{"compound": "low-density amorphous InGaZnO4 (mass density 5.53 g/cm³) containing an O_i defect", "system": "charge -1, with O bonded to Zn at 1.91 Å, In at 2.12 Å", "method": "r²SCAN", "remark": "a learned potential made the glass", "Bader effective charge of that O [e]": -0.77}
{"compound": "O_i defect in amorphous In-Ga oxide, cation ratio In:Ga = 1:2", "system": "q = -1, d(O–Ga) = 1.84, 1.93, 1.94 Å", "method": "r²SCAN", "remark": "a learned potential made the glass", "Bader effective charge of that O [e]": -1.31}
{"compound": "interstitial O in amorphous In-Ga-Zn oxide (In:Ga:Zn = 1:1:2)", "system": "charge -1, with O bonded to Zn at 2.03 Å, Zn at 2.11 Å, In at 2.22 Å", "method": "r²SCAN", "remark": "a learned potential made the glass", "Bader effective charge of that O [e]": -0.94}